{"compound": "structurally rearranged model of a-Si3N4 with F and NH species", "system": "one impact of a neutral 25 eV He atom, polar angle 0°, aim 0.1 Å from highest Si, trajectory clearing F at 0.6 Å above the top by 0.69 Å and Si at 0.8 Å below the top by 0.10 Å, T_slab = 0 K", "method": "r²SCAN", "remark": "not checked against measurements; one trajectory, not a mean; a learned potential made the glass", "ΔE from the pre-impact slab and free projectile to the relaxed slab and everything that left it, at rest [eV]": 2.71}
{"compound": "organosilicate glass (SiCOH) with one methyl group to three Si (modelled as Si30C10O55H30)", "system": "reaction Si-O + HBr → Si-Br + H-O of one molecule with one Si-O bond, at one 1.63 Å bond picked for a low product, with the attacked Si bonded to 3 O and 1 C, and the leaving O to 2 Si at an angle of 151° to the bond, with the molecule beside it, before it reacts", "method": "r2SCAN+rVV10", "remark": "the glass is a bond-switching model", "r(Si_attacked–O_leaving) [angstrom]": 1.66, "distance between the attacked Si and the Br of the molecule [angstrom]": 3.74, "distance between the Br of the molecule and the transferred H [angstrom]": 1.44, "r(leaving O···transferred H) [angstrom]": 1.88}
{"compound": "theta-alumina", "system": "migration of the C(O)–V(O) pair, path: the lowest for long-range travel along one line, charge -2", "method": "r²SCAN", "remark": "a rival form or path lies close; not checked against measurements", "migration barrier at a hydrostatic volumetric strain of -1.5% [eV]": 3.813, "migration barrier at a hydrostatic volumetric strain of +1.5% [eV]": 3.927, "diffusion barrier at -2% equibiaxial strain in the (001) plane [eV]": 3.359, "diffusion barrier at +2% equibiaxial strain in the (001) plane [eV]": 4.261, "hopping barrier at ε = -1% under uniaxial stress σ ∥ [100] [eV]": 3.683, "hopping barrier at ε = +1% under uniaxial stress σ ∥ [100] [eV]": 4.064}
{"compound": "Ti2AlC", "space_group": "P63/mmc", "system": "substitutional sodium on the aluminum site", "method": "PBEsol on r2SCAN geometries", "remark": "not checked against measurements; a structure wasn't relaxed in its final electronic state", "solution energy of Na relative to bulk Na and bulk Al [eV]": 2.85}
{"compound": "gaseous TeMe(OtBu)⁺", "system": "doublet, cation of: (tert-butoxo)(methyl)tellurium", "method": "ωB97X-D3(BJ)", "Hirshfeld partial charge on tellurium [e]": 0.71, "charge on the methyl ligand from Hirshfeld population analysis [e]": 0.15, "Hirshfeld charge q(OtBu) [e]": 0.14, "Hirshfeld spin density on Te": 0.75, "Hirshfeld-partitioned spin population of the methyl fragment": 0.04, "sum of Hirshfeld atomic spin populations over the tert-butoxido ligand": 0.21}
{"compound": "cubic strontium titanate", "system": "potassium interstitial", "method": "DD-RSH-CAM", "remark": "a lower state may be missing; this method missed its lab check", "trap level E_t − E_v (+/0) [eV]": 3.78, "trap depth E_c − E_t (+/0) [eV]": 0.49}
{"compound": "amorphous indium gallium zinc oxide with an atomic ratio of In:Ga:Zn = 1:3:6", "system": "Ga atom (bonded to 4 O at 1.82 to 1.86 Å) (the higher in coupling of 2 such), melt-quench model no. 7, without defects", "method": "HSE06 on r2SCAN geometries", "remark": "such values missed their lab check; a learned potential made the glass", "⁷¹Ga quadrupolar coupling constant C_Q [MHz]": 12.5}
{"compound": "Si4O5N2 layer on the (001) surface of silicon", "system": "Si atom (bonded to 2 O at 1.62 to 1.63 Å and 2 Si at 2.37 to 2.42 Å; bonded to the added O; 0.9 Å into the Si from the interface) at a regular Si-Si bond with added O (charge 0; 0.9 Å into the Si from the interface) in a stack", "method": "r2SCAN ΔSCF on HSE06 geometries", "remark": "atoms' shifts narrowly missed their lab check; one small model of the interface; the frozen core made Si's shifts 12% too large in test molecules", "ΔBE (Si 2p, same atom, with defect minus without) [eV]": 0.64}